First-principles data

At the DFT-PBEsol level, a neutral vacancy on the Ge sublattice (V_Ge) (next to 1 C) in Ge3C (P63mc) (32-site supercell, μ_C at the C-rich limit) shows a ΔEf of 0.85 eV. According to SevenNet-0 (machine-learned potential), CoCrFeO4 (Imma) (remark: not the ground state) has an atomic volume of 11.0 Å³ per atom. At the DFT-PBE level, a two-dimensional (2D) nanosheet of WMoS2Se2 (remark: doubtful) shows an E_vac − E_CBM of 4.33 eV. At the DFT-PBEsol level, Ru-site Al (Al_Ru) in rutile-type RuO2 (1 in every 8 substituted) shows a lattice parameter a of 4.465 Å, a lattice parameter c of 3.050 Å, an average nearest-neighbor distance at the 6-coordinate dopant site of 1.902 Å and a relative change in mean atomic volume of -1.498 %.